Computed values

amorphous La2Si2O7, one He atom, at one cell's lowest site, centred 2.72 Å from the nearest atom of the undisturbed glass, closest contact He to O 2.74 Å, at rest
functional: r2SCAN+rVV10
remark: a learned potential made the glass
harmonic wavenumber of the guest with the glass held still (highest mode): 220 cm-1
harmonic wavenumber of the guest with the glass held still (2nd highest mode): 160 cm-1